Calculated properties

crystal & space group & system & theory & remark & result \\
\hline
γ-NiZrH$_{3}$ & - & DFT-r2SCAN optimised structure, a$_{0}$ < c$_{0}$ < b$_{0}$ & LAK + Boltzmann transport with a constant relaxation time & the same calculation in r2SCAN missed its lab check on Hall coefficients for a constant mean free path; a component's sign depends on the scattering that is assumed & ordinary weak-field Hall coefficient at 295 K (negative if electron-like) (field along a) 0.088 ×10⁻¹⁰ m³/C; ordinary weak-field Hall coefficient at 295 K (negative if electron-like) (field along b) -0.160 ×10⁻¹⁰ m³/C; ordinary weak-field Hall coefficient at 295 K (negative if electron-like) (field along c) 1.93 ×10⁻¹⁰ m³/C; ordinary weak-field Hall coefficient at 295 K (negative if electron-like) (averaged over directions) 0.620 ×10⁻¹⁰ m³/C \\
cubic Ga$_{12}$NiLu$_{4}$ & Im-3m & DFT-r2SCAN optimised crystal structure & PBEsol + Boltzmann transport with a constant relaxation time & the same calculation in r2SCAN missed its lab check on Hall coefficients for a constant mean free path; the mean Hall coefficient's sign depends on the scattering that is assumed & ordinary weak-field Hall coefficient at 295 K (negative if electron-like) -5.83 ×10⁻¹⁰ m³/C \\
hexagonal Ru$_{6}$Nb$_{7}$B$_{8}$ & P6/m & DFT-r2SCAN optimised crystal structure & HSE06 + Boltzmann transport with a constant relaxation time & the same calculation in r2SCAN missed its lab check on Hall coefficients for a constant mean free path; a component's sign depends on the scattering that is assumed; so anisotropic that a polycrystal's value can lie far from the mean & ordinary weak-field Hall coefficient at 295 K (negative if electron-like) (field along a) -1.25 ×10⁻¹⁰ m³/C; ordinary weak-field Hall coefficient at 295 K (negative if electron-like) (field along c) -40.0 ×10⁻¹⁰ m³/C; ordinary weak-field Hall coefficient at 295 K (negative if electron-like) (averaged over directions) -14.2 ×10⁻¹⁰ m³/C \\
hexagonal TiAs & P6$_{3}$/mmc & DFT-r2SCAN optimised crystal structure & r²SCAN+SOC + Boltzmann transport with a constant relaxation time & the same calculation in r2SCAN missed its lab check on Hall coefficients for a constant mean free path & ordinary weak-field Hall coefficient at 295 K (negative if electron-like) (field along a) -1.20 ×10⁻¹⁰ m³/C; ordinary weak-field Hall coefficient at 295 K (negative if electron-like) (field along c) -1.43 ×10⁻¹⁰ m³/C; ordinary weak-field Hall coefficient at 295 K (negative if electron-like) (averaged over directions) -1.28 ×10⁻¹⁰ m³/C \\
marcasite-type NiSb$_{2}$ & - & r2SCAN-relaxed structure, c < a < b & LAK + Boltzmann transport with a constant relaxation time & the same calculation in r2SCAN missed its lab check on Hall coefficients for a constant mean free path; the mean Hall coefficient's sign depends on the scattering that is assumed & ordinary weak-field Hall coefficient at 295 K (negative if electron-like) (field along a) 2.23 ×10⁻¹⁰ m³/C; ordinary weak-field Hall coefficient at 295 K (negative if electron-like) (field along b) 3.10 ×10⁻¹⁰ m³/C; ordinary weak-field Hall coefficient at 295 K (negative if electron-like) (field along c) -0.263 ×10⁻¹⁰ m³/C; ordinary weak-field Hall coefficient at 295 K (negative if electron-like) (averaged over directions) 1.69 ×10⁻¹⁰ m³/C \\
Hf4Al3 & P6/mmm & r2SCAN structure & r²SCAN + Boltzmann transport with a constant mean free path & this method missed its lab check; the mean Hall coefficient's sign depends on the scattering that is assumed; the bands' parts of the mean Hall coefficient nearly cancel, so unequal scattering could change even its sign; so anisotropic that a polycrystal's value can lie far from the mean & ordinary weak-field Hall coefficient at 295 K (negative if electron-like) (field along a) 3.59 ×10⁻¹⁰ m³/C; ordinary weak-field Hall coefficient at 295 K (negative if electron-like) (field along c) -6.36 ×10⁻¹⁰ m³/C; ordinary weak-field Hall coefficient at 295 K (negative if electron-like) (averaged over directions) 0.274 ×10⁻¹⁰ m³/C \\
hexagonal PbHgCa & P6$_{3}$/mmc & DFT-r2SCAN optimised crystal structure & r²SCAN + Boltzmann transport with a constant mean free path & this method missed its lab check & ordinary weak-field Hall coefficient at 295 K (negative if electron-like) (field along a) -2.03 ×10⁻¹⁰ m³/C; ordinary weak-field Hall coefficient at 295 K (negative if electron-like) (field along c) -7.15 ×10⁻¹⁰ m³/C; ordinary weak-field Hall coefficient at 295 K (negative if electron-like) (averaged over directions) -3.73 ×10⁻¹⁰ m³/C \\
hexagonal Ni$_{4}$LaB & P6/mmm & DFT-r2SCAN optimised crystal structure & PBEsol + Boltzmann transport with a constant mean free path & the same calculation in r2SCAN missed its lab check; so anisotropic that a polycrystal's value can lie far from the mean & ordinary weak-field Hall coefficient at 295 K (negative if electron-like) (field along a) 1.72 ×10⁻¹⁰ m³/C; ordinary weak-field Hall coefficient at 295 K (negative if electron-like) (field along c) 5.86 ×10⁻¹⁰ m³/C; ordinary weak-field Hall coefficient at 295 K (negative if electron-like) (averaged over directions) 3.10 ×10⁻¹⁰ m³/C \\
orthorhombic InAuSr & Pnma & r²SCAN geometry, b < a < c setting & PBEsol + Boltzmann transport with a constant relaxation time & the same calculation in r2SCAN missed its lab check on Hall coefficients for a constant mean free path; the mean Hall coefficient's sign depends on the scattering that is assumed & ordinary weak-field Hall coefficient at 295 K (negative if electron-like) (field along a) 6.48 ×10⁻¹⁰ m³/C; ordinary weak-field Hall coefficient at 295 K (negative if electron-like) (field along b) -3.34 ×10⁻¹⁰ m³/C; ordinary weak-field Hall coefficient at 295 K (negative if electron-like) (field along c) 3.31 ×10⁻¹⁰ m³/C; ordinary weak-field Hall coefficient at 295 K (negative if electron-like) (averaged over directions) 2.15 ×10⁻¹⁰ m³/C \\
C54 TiSi$_{2}$ & Fddd & relaxed using the r2SCAN functional, a the shortest axis and c the longest & PBEsol + Boltzmann transport with a constant relaxation time & the same calculation in r2SCAN missed its lab check on Hall coefficients for a constant mean free path; the mean Hall coefficient's sign depends on the scattering that is assumed & ordinary weak-field Hall coefficient at 295 K (negative if electron-like) (field along a) -0.035 ×10⁻¹⁰ m³/C; ordinary weak-field Hall coefficient at 295 K (negative if electron-like) (field along b) -1.32 ×10⁻¹⁰ m³/C; ordinary weak-field Hall coefficient at 295 K (negative if electron-like) (field along c) -0.754 ×10⁻¹⁰ m³/C; ordinary weak-field Hall coefficient at 295 K (negative if electron-like) (averaged over directions) -0.703 ×10⁻¹⁰ m³/C \\
orthorhombic Sn$_{4}$Ir & Ccce & r2SCAN-relaxed structure, c < a < b & r²SCAN+SOC + Boltzmann transport with a constant mean free path & the same calculation in r2SCAN missed its lab check & ordinary weak-field Hall coefficient at 295 K (negative if electron-like) (field along a) 3.45 ×10⁻¹⁰ m³/C; ordinary weak-field Hall coefficient at 295 K (negative if electron-like) (field along b) 3.90 ×10⁻¹⁰ m³/C; ordinary weak-field Hall coefficient at 295 K (negative if electron-like) (field along c) 2.42 ×10⁻¹⁰ m³/C; ordinary weak-field Hall coefficient at 295 K (negative if electron-like) (averaged over directions) 3.26 ×10⁻¹⁰ m³/C \\
orthorhombic Pd$_{2}$YSi & Pnma & DFT structure at the r2SCAN level, a axis longest and c shortest & PBEsol + Boltzmann transport with a constant mean free path & the same calculation in r2SCAN missed its lab check; so anisotropic that a polycrystal's value can lie far from the mean & ordinary weak-field Hall coefficient at 295 K (negative if electron-like) (field along a) -2.91 ×10⁻¹⁰ m³/C; ordinary weak-field Hall coefficient at 295 K (negative if electron-like) (field along b) 1.24 ×10⁻¹⁰ m³/C; ordinary weak-field Hall coefficient at 295 K (negative if electron-like) (field along c) -7.72 ×10⁻¹⁰ m³/C; ordinary weak-field Hall coefficient at 295 K (negative if electron-like) (averaged over directions) -3.13 ×10⁻¹⁰ m³/C \\
cubic Be$_{2}$Ta & Fd-3m & DFT-r2SCAN optimised crystal structure & HSE06 + Boltzmann transport with a constant mean free path & the same calculation in r2SCAN missed its lab check; the mean Hall coefficient's sign depends on the scattering that is assumed & ordinary weak-field Hall coefficient at 295 K (negative if electron-like) -1.13 ×10⁻¹⁰ m³/C \\
AlWB MAB phase & - & r2SCAN-relaxed structure, c < a < b & LAK + Boltzmann transport with a constant mean free path & the same calculation in r2SCAN missed its lab check; a component's sign depends on the scattering that is assumed; so anisotropic that a polycrystal's value can lie far from the mean & ordinary weak-field Hall coefficient at 295 K (negative if electron-like) (field along a) -12.7 ×10⁻¹⁰ m³/C; ordinary weak-field Hall coefficient at 295 K (negative if electron-like) (field along b) -6.92 ×10⁻¹⁰ m³/C; ordinary weak-field Hall coefficient at 295 K (negative if electron-like) (field along c) -9.08 ×10⁻¹⁰ m³/C; ordinary weak-field Hall coefficient at 295 K (negative if electron-like) (averaged over directions) -9.56 ×10⁻¹⁰ m³/C \\
monoclinic CuZr$_{2}$ & C2/m & r2SCAN-optimized geometry with lattice parameters b < c < a & r²SCAN + Boltzmann transport with a constant mean free path & this method missed its lab check; the mean Hall coefficient's sign depends on the scattering that is assumed; the bands' parts of the mean Hall coefficient nearly cancel, so unequal scattering could change even its sign & ordinary weak-field Hall coefficient at 295 K (negative if electron-like) (averaged over directions) 0.138 ×10⁻¹⁰ m³/C \\
orthorhombic IrYGe$_{2}$ & Immm & relaxed using the r2SCAN functional, a the shortest axis and c the longest & HSE06 + Boltzmann transport with a constant mean free path & the same calculation in r2SCAN missed its lab check; so anisotropic that a polycrystal's value can lie far from the mean & ordinary weak-field Hall coefficient at 295 K (negative if electron-like) (field along a) -20.5 ×10⁻¹⁰ m³/C; ordinary weak-field Hall coefficient at 295 K (negative if electron-like) (field along b) 4.84 ×10⁻¹⁰ m³/C; ordinary weak-field Hall coefficient at 295 K (negative if electron-like) (field along c) 4.65 ×10⁻¹⁰ m³/C; ordinary weak-field Hall coefficient at 295 K (negative if electron-like) (averaged over directions) -3.66 ×10⁻¹⁰ m³/C \\
LaIr4B4 & P42/n & r2SCAN structure & PBEsol + Boltzmann transport with a constant mean free path & the same calculation in r2SCAN missed its lab check; so anisotropic that a polycrystal's value can lie far from the mean & ordinary weak-field Hall coefficient at 295 K (negative if electron-like) (field along a) 3.07 ×10⁻¹⁰ m³/C; ordinary weak-field Hall coefficient at 295 K (negative if electron-like) (field along c) -32.8 ×10⁻¹⁰ m³/C; ordinary weak-field Hall coefficient at 295 K (negative if electron-like) (averaged over directions) -8.90 ×10⁻¹⁰ m³/C \\
tetragonal Mo$_{5}$As$_{4}$ & I4/m & DFT-r2SCAN optimised crystal structure & r²SCAN+SOC + Boltzmann transport with a constant mean free path & the same calculation in r2SCAN missed its lab check; a component's sign depends on the scattering that is assumed; so anisotropic that a polycrystal's value can lie far from the mean & ordinary weak-field Hall coefficient at 295 K (negative if electron-like) (field along a) -2.46 ×10⁻¹⁰ m³/C; ordinary weak-field Hall coefficient at 295 K (negative if electron-like) (field along c) 4.40 ×10⁻¹⁰ m³/C; ordinary weak-field Hall coefficient at 295 K (negative if electron-like) (averaged over directions) -0.176 ×10⁻¹⁰ m³/C \\
delta-Al$_{3}$Pd$_{2}$ & P-3m1 & DFT-r2SCAN optimised crystal structure & r²SCAN+SOC + Boltzmann transport with a constant mean free path & the same calculation in r2SCAN missed its lab check & ordinary weak-field Hall coefficient at 295 K (negative if electron-like) (field along a) 1.93 ×10⁻¹⁰ m³/C; ordinary weak-field Hall coefficient at 295 K (negative if electron-like) (field along c) 3.31 ×10⁻¹⁰ m³/C; ordinary weak-field Hall coefficient at 295 K (negative if electron-like) (averaged over directions) 2.39 ×10⁻¹⁰ m³/C \\
orthorhombic Sn$_{2}$Al$_{2}$Ba$_{3}$ & Immm & relaxed using the r2SCAN functional, a the shortest axis and c the longest & r²SCAN + Boltzmann transport with a constant relaxation time & this method missed its lab check on Hall coefficients for a constant mean free path; the mean Hall coefficient's sign depends on the scattering that is assumed; so anisotropic that a polycrystal's value can lie far from the mean & ordinary weak-field Hall coefficient at 295 K (negative if electron-like) (field along a) 26.9 ×10⁻¹⁰ m³/C; ordinary weak-field Hall coefficient at 295 K (negative if electron-like) (field along b) -13.2 ×10⁻¹⁰ m³/C; ordinary weak-field Hall coefficient at 295 K (negative if electron-like) (field along c) 6.51 ×10⁻¹⁰ m³/C; ordinary weak-field Hall coefficient at 295 K (negative if electron-like) (averaged over directions) 6.72 ×10⁻¹⁰ m³/C \\
tetragonal TlPd$_{2}$Li & I4/mmm & - & PBEsol + Boltzmann transport with electron-phonon scattering & the same calculation in r2SCAN missed its lab check on Hall coefficients for a constant mean free path; so anisotropic that a polycrystal's value can lie far from the mean & ordinary weak-field Hall coefficient at 295 K (negative if electron-like) (field along a) -0.820 ×10⁻¹⁰ m³/C; ordinary weak-field Hall coefficient at 295 K (negative if electron-like) (field along c) 1.26 ×10⁻¹⁰ m³/C; ordinary weak-field Hall coefficient at 295 K (negative if electron-like) (averaged over directions) -0.127 ×10⁻¹⁰ m³/C; phonon-limited Hall mobility at 295 K (from the means over directions) 2.6 cm²/(V s) \\
orthorhombic Ga$_{4}$NiLu & Cmcm & DFT-r2SCAN optimised structure, a$_{0}$ < c$_{0}$ < b$_{0}$ & HSE06 + Boltzmann transport with a constant mean free path & the same calculation in r2SCAN missed its lab check; so anisotropic that a polycrystal's value can lie far from the mean & ordinary weak-field Hall coefficient at 295 K (negative if electron-like) (field along a) 2.37 ×10⁻¹⁰ m³/C; ordinary weak-field Hall coefficient at 295 K (negative if electron-like) (field along b) 3.25 ×10⁻¹⁰ m³/C; ordinary weak-field Hall coefficient at 295 K (negative if electron-like) (field along c) 2.15 ×10⁻¹⁰ m³/C; ordinary weak-field Hall coefficient at 295 K (negative if electron-like) (averaged over directions) 2.59 ×10⁻¹⁰ m³/C \\
La2Te5 & Cmcm & r2SCAN structure, axes a < c < b & PBEsol + Boltzmann transport with a constant relaxation time & the same calculation in r2SCAN missed its lab check on Hall coefficients for a constant mean free path; without dispersion, so weakly bound layers or chains may lie too far apart; the mean Hall coefficient's sign depends on the scattering that is assumed; may not be converged; so anisotropic that a polycrystal's value can lie far from the mean; numerically unsure, as it hardly conducts in one direction & ordinary weak-field Hall coefficient at 295 K (negative if electron-like) (field along a) -1.84 ×10⁻¹⁰ m³/C; ordinary weak-field Hall coefficient at 295 K (negative if electron-like) (field along b) 1.14 ×10⁻¹⁰ m³/C; ordinary weak-field Hall coefficient at 295 K (negative if electron-like) (field along c) -3.37 ×10⁻¹⁰ m³/C; ordinary weak-field Hall coefficient at 295 K (negative if electron-like) (averaged over directions) -1.36 ×10⁻¹⁰ m³/C \\
orthorhombic ZnNi$_{2}$La$_{2}$ & Immm & relaxed using the r2SCAN functional, a the shortest axis and c the longest & PBEsol + Boltzmann transport with a constant mean free path & the same calculation in r2SCAN missed its lab check; a component's sign depends on the scattering that is assumed & ordinary weak-field Hall coefficient at 295 K (negative if electron-like) (field along a) -4.14 ×10⁻¹⁰ m³/C; ordinary weak-field Hall coefficient at 295 K (negative if electron-like) (field along b) 2.91 ×10⁻¹⁰ m³/C; ordinary weak-field Hall coefficient at 295 K (negative if electron-like) (field along c) 1.33 ×10⁻¹⁰ m³/C; ordinary weak-field Hall coefficient at 295 K (negative if electron-like) (averaged over directions) 0.034 ×10⁻¹⁰ m³/C \\
orthorhombic AuMg$_{2}$ & Pnma & r²SCAN geometry, b < a < c setting & r²SCAN + Boltzmann transport with a constant mean free path & this method missed its lab check; a component's sign depends on the scattering that is assumed; the bands' parts of the mean Hall coefficient nearly cancel, so unequal scattering could change even its sign & ordinary weak-field Hall coefficient at 295 K (negative if electron-like) (field along a) 0.171 ×10⁻¹⁰ m³/C; ordinary weak-field Hall coefficient at 295 K (negative if electron-like) (field along b) -0.239 ×10⁻¹⁰ m³/C; ordinary weak-field Hall coefficient at 295 K (negative if electron-like) (field along c) 1.18 ×10⁻¹⁰ m³/C; ordinary weak-field Hall coefficient at 295 K (negative if electron-like) (averaged over directions) 0.371 ×10⁻¹⁰ m³/C \\
β-MgAgSb & P4/nmm & r2SCAN structure & r²SCAN + Boltzmann transport with a constant mean free path & this method missed its lab check; the bands' parts of the mean Hall coefficient nearly cancel, so unequal scattering could change even its sign & ordinary weak-field Hall coefficient at 295 K (negative if electron-like) (field along a) 13.5 ×10⁻¹⁰ m³/C; ordinary weak-field Hall coefficient at 295 K (negative if electron-like) (field along c) 4.78 ×10⁻¹⁰ m³/C; ordinary weak-field Hall coefficient at 295 K (negative if electron-like) (averaged over directions) 10.6 ×10⁻¹⁰ m³/C \\
cubic In$_{2}$AgNa$_{3}$ & Fd-3m & DFT-r2SCAN optimised crystal structure & LAK + Boltzmann transport with a constant relaxation time & the same calculation in r2SCAN missed its lab check on Hall coefficients for a constant mean free path; may not be converged & ordinary weak-field Hall coefficient at 295 K (negative if electron-like) 13.7 ×10⁻¹⁰ m³/C \\
tetragonal Cu$_{2}$KSe$_{2}$ & I4/mmm & DFT-r2SCAN optimised crystal structure & r²SCAN+SOC + Boltzmann transport with a constant relaxation time & the same calculation in r2SCAN missed its lab check on Hall coefficients for a constant mean free path; so anisotropic that a polycrystal's value can lie far from the mean & ordinary weak-field Hall coefficient at 295 K (negative if electron-like) (field along a) 3.92 ×10⁻¹⁰ m³/C; ordinary weak-field Hall coefficient at 295 K (negative if electron-like) (field along c) 2.89 ×10⁻¹⁰ m³/C; ordinary weak-field Hall coefficient at 295 K (negative if electron-like) (averaged over directions) 3.58 ×10⁻¹⁰ m³/C \\
SnNb$_{2}$C MAX phase & - & - & r²SCAN + Boltzmann transport with electron-phonon scattering & this method missed its lab check on Hall coefficients for a constant mean free path & ordinary weak-field Hall coefficient at 295 K (negative if electron-like) (field along a) -3.13 ×10⁻¹⁰ m³/C; ordinary weak-field Hall coefficient at 295 K (negative if electron-like) (field along c) 0.382 ×10⁻¹⁰ m³/C; ordinary weak-field Hall coefficient at 295 K (negative if electron-like) (averaged over directions) -1.96 ×10⁻¹⁰ m³/C; phonon-limited Hall mobility at 295 K (from the means over directions) 11 cm²/(V s) \\
LuTl3 & Pm-3m & r2SCAN structure & r²SCAN+SOC + Boltzmann transport with a constant relaxation time & the same calculation in r2SCAN missed its lab check on Hall coefficients for a constant mean free path & ordinary weak-field Hall coefficient at 295 K (negative if electron-like) -3.43 ×10⁻¹⁰ m³/C \\
monoclinic RhNb & P2/m & r²SCAN geometry, b < a < c setting & PBEsol + Boltzmann transport with a constant relaxation time & the same calculation in r2SCAN missed its lab check on Hall coefficients for a constant mean free path; the lattice has imaginary phonons at 295 K in one or more functionals & ordinary weak-field Hall coefficient at 295 K (negative if electron-like) (averaged over directions) 1.26 ×10⁻¹⁰ m³/C \\
orthorhombic Pt$_{2}$Mo & Immm & relaxed using the r2SCAN functional, a the shortest axis and c the longest & r²SCAN+SOC + Boltzmann transport with a constant relaxation time & the same calculation in r2SCAN missed its lab check on Hall coefficients for a constant mean free path; the lattice has imaginary phonons at 295 K in one or more functionals; so anisotropic that a polycrystal's value can lie far from the mean & ordinary weak-field Hall coefficient at 295 K (negative if electron-like) (field along a) 3.67 ×10⁻¹⁰ m³/C; ordinary weak-field Hall coefficient at 295 K (negative if electron-like) (field along b) 0.654 ×10⁻¹⁰ m³/C; ordinary weak-field Hall coefficient at 295 K (negative if electron-like) (field along c) 1.34 ×10⁻¹⁰ m³/C; ordinary weak-field Hall coefficient at 295 K (negative if electron-like) (averaged over directions) 1.89 ×10⁻¹⁰ m³/C \\